{"compound": "CrFe14Co", "space_group": "Cmmm", "method": "r2SCAN", "resistivity times mean free path along worst axis [×10⁻¹⁶ Ω m²]": 12.7, "spin polarisation of current [%]": 44}
{"compound": "SrMn2P4", "space_group": "I4/mmm, tetragonal", "method": "r2SCAN", "resistivity times mean free path along worst axis [×10⁻¹⁶ Ω m²]": 88.9}
{"compound": "La5Mg4Zn4", "space_group": "I4/m, tetragonal", "method": "r2SCAN", "resistivity times mean free path along worst axis [×10⁻¹⁶ Ω m²]": 30.0}
{"compound": "VNi3Ir", "space_group": "Cm, monoclinic", "method": "r2SCAN", "resistivity times mean free path along worst axis [×10⁻¹⁶ Ω m²]": 13.6, "spin polarisation of current [%]": 17}
{"compound": "Ba3Pd2P2", "space_group": "Immm, orthorhombic", "method": "r²SCAN+rVV10", "resistivity times mean free path along worst axis [×10⁻¹⁶ Ω m²]": 315}
{"compound": "Zr2Pd9Zn", "space_group": "P4/mmm, tetragonal", "method": "r2SCAN", "resistivity times mean free path along worst axis [×10⁻¹⁶ Ω m²]": 37.2}
{"compound": "Sc2MgPd", "space_group": "P4/mmm", "method": "r2SCAN", "resistivity times mean free path along worst axis [×10⁻¹⁶ Ω m²]": 16.2}
{"compound": "La2Pt4AgP3", "space_group": "P-4m2", "method": "r2SCAN", "resistivity times mean free path along worst axis [×10⁻¹⁶ Ω m²]": 33.1}